Calculated properties

r2SCAN+rVV10 predicts that the (001) surface of FeTe2 (C2/m) has a work function of 4.98 eV. r²SCAN gives NbNiB (Pnma) a formation energy of -0.62 eV/atom. r²SCAN predicts that GaAsSe (Pbam) has a formation energy of -0.50 eV/atom. r²SCAN predicts that Zn4B6O13 (I-43m) has a shear modulus of 95 GPa and a Young's modulus of 246 GPa. r²SCAN predicts that BaGa2GeTe5 (P-1) has a volume of 36.0 Å³/atom. r²SCAN gives FeRh2 (I4/mmm) a largest atomic moment of 3.20 μB, a magnetisation of 0.00 T, a size of the spin polarisation at Fermi level of 0.00 % and a lead of parallel spins over the best other order of -124 meV per magnetic atom. r²SCAN gives AgZrO3 (P-1) a formation energy of -2.25 eV/atom. r2SCAN+rVV10 predicts that In2SiSe5 (Pc) has a volume of 28.1 Å³/atom.